DFT results

Task: estimate the rev-vdW-DF2 result for TaMo2C2 (space group P4/mbm).
Answer: computed band gap 0.00 eV

Task: estimate the r2SCAN result for V5Al3 (space group I-4m2).
Answer: heat of formation -0.21 eV per atom

Q: What does HSE06 give for a film, in (110) orientation, of Ir4Co5 (approx. thickness: 11 Å, orientation: {100} (parent cubic basis), substitution: Ru for outermost Co) (remark: doubtful)?
A: The electron work function is 5.23 eV.

Task: estimate the MEAM (force field) result for CaMg3(10-10) surface (space group P63/mmc) (11.7 Å slab).
Answer: E_surf 0.55 J m-2